{"formula": "cubic Au2TiIn", "sg": "Fm-3m", "xc": "r2SCAN", "formation energy per atom [eV atom⁻¹]": -0.34}
{"formula": "Li2Nb4O11", "sg": "C2/m", "case": "electrons", "xc": "r2SCAN+SOC", "absolute Seebeck coefficient S(T = 300 K) at doping level N = 1e+18 cm⁻³ [μV K⁻¹]": -617, "absolute Seebeck coefficient S(T = 300 K) at doping level N = 1e+19 cm⁻³ [μV K⁻¹]": -418, "absolute Seebeck coefficient S(T = 300 K) at doping level N = 1e+20 cm⁻³ [μV K⁻¹]": -221, "absolute Seebeck coefficient S(T = 300 K) at doping level N = 1e+21 cm⁻³ [μV K⁻¹]": -51}
{"formula": "BaSrMgAsP", "sg": "Cmc21", "case": "holes", "xc": "r2SCAN+SOC", "absolute Seebeck coefficient S(T = 900 K) at doping level N = 1e+18 cm⁻³ [μV K⁻¹]": 675, "absolute Seebeck coefficient S(T = 900 K) at doping level N = 1e+19 cm⁻³ [μV K⁻¹]": 480, "absolute Seebeck coefficient S(T = 900 K) at doping level N = 1e+20 cm⁻³ [μV K⁻¹]": 290, "absolute Seebeck coefficient S(T = 900 K) at doping level N = 1e+21 cm⁻³ [μV K⁻¹]": 126}
{"formula": "orthorhombic CoPS", "sg": "Pca21", "xc": "r2SCAN", "remark": "signs depend on the cell's orientation", "d33 (SHG) [pm/V]": 45.1, "d32 (SHG) [pm/V]": -21.3, "d31 (SHG) [pm/V]": -17.0}
{"formula": "NaMnSi2O6", "sg": "C2/c", "case": "at 600 K", "xc": "r2SCAN+U", "3rd-order/2nd-order force ratio in percent for thermal displacements with classical statistics": 19, "percentage contribution of four-phonon processes to the scattering of heat-carrying phonons": 18, "percent of lattice heat conduction due to interband phonon tunneling": 22}
{"formula": "orthorhombic ZnGaF5", "sg": "Immm", "xc": "r2SCAN", "remark": "has imaginary modes; without LO-TO splitting", "top zone-centre optical mode [cm^-1]": 678}
{"formula": "monoclinic Li5NbO5", "sg": "C2/c", "case": "300 K", "xc": "r2SCAN", "phonon frequency below which 50% of the heat is carried [cm^-1]": 73, "phonon frequency below which 90% of the heat is carried [cm^-1]": 205}
{"formula": "cubic Mn3InC", "sg": "Pm-3m", "xc": "r2SCAN", "relative volume increase due to zero-point motion [% of volume]": 0.65, "V(300 K) [Å3/atom]": 13.80, "density ρ at room temperature [g/cc]": 7.02, "static bulk modulus [GPa]": 113, "B(0 K) [GPa]": 110, "B(300 K) [GPa]": 108}